Calculations on an O atom (bonded to 2 In and 1 Zn; 3.69 Å from the defect) at an O vacancy (charge 0; the missing O was bonded to 1 In, 1 Ga and 1 Zn; nearest metals Ga at 1.7 Å, Zn at 1.8 Å, In at 2.4 Å, Zn at 3.2 Å and In at 3.4 Å) in InGaZnO4 with an amorphous structure with r2SCAN meta-GGA (remark: not checked against measurements; a learned potential made the glass; with the core hole its sign may differ) yield an initial-state O 1s core-level binding energy shift relative to the O average in the defect-free film of -0.45 eV and an initial-state O 1s core-level shift (CLS) from the same atom's binding energy in the pristine structure of 0.07 eV.